First-principles data

BiPoI (P3m1) | r²SCAN+rVV10 | density 7.69 g/cm³ | formation energy with respect to competing phases -40 meV per atom | crystal binding energy relative to isolated atoms 2.51 eV atom⁻¹